Simulation summary

| Compound | System | Theory | Remark | Direct multiphonon hole capture cross-section at 300 K, charge state 0 [cm²] | Direct multiphonon hole capture cross-section at 150 K, charge state 0 [cm²] | Direct multiphonon hole capture cross-section at 450 K, charge state 0 [cm²] | Direct multiphonon rate coefficient for hole capture at T = 300 K into the defect with initial charge q = 0 [cm³/s] | E_a(σ_p) near 300 K, q = 0 before capture [eV] |
|---|---|---|---|---|---|---|---|---|
| m-zirconia | C_i, net magnetization 1 μB (q = +1), 0 μB (q = 0) | HSE06 + one-dimensional multiphonon theory | one charge is never the lowest (negative U); the host also self-traps holes; from an extrapolated curve; such values missed their lab check badly, and real capture can be far faster | 6.8e-24 | 1.9e-24 | 5.5e-23 | 4.3e-17 | 0.10 |